Formula, System, Method, Remark, Reaction energy (from the separated reactants to the adsorbed products) [eV]
hydroxyl-covered (-111) face of monoclinic-phase HfO2 with 2.3 singly coordinated and 2.3 bridging OH species per nm², "reaction [C4H9S]* + MoO2Cl2 → Cl* + [C4H9S]MoO2Cl at a full inhibitor layer of butanethiol (bound by BuSH + OH* → C4H9S* + H2O; 3.8 per nm²), 1.31 nm² cell", optB88-vdW//r²SCAN+rVV10, not checked against measurements; in the adsorbed product the ligand only bridges to the surface, -1.19